Calculated properties

| compound | space group | functional | computed band gap [eV] |
|---|---|---|---|
| La5Mg2Al | #139 | DFT (r2SCAN) | 0.00 |
| Ba3PoSe2 | #164 | hybrid DFT (HSE06) | 2.08 |